Simulation summary

Within HSE06, monoclinic Mg2ZrS3O [Cm] is found to have a theoretical energy band gap of 3.1 eV.